{"formula": "SnV2BaO6", "sg": "P4/mmm, #123", "xc": "r2SCAN+rVV10", "magnetic moment per atom [Bohr magnetons per atom]": 0.20}
{"formula": "Cu3Co2Mo3", "sg": "R32, #155", "case": "in the unit cell of Mo3Ir2Cu3", "xc": "vdW-DF2", "magnetic moment per atom [Bohr magnetons per atom]": 0.16}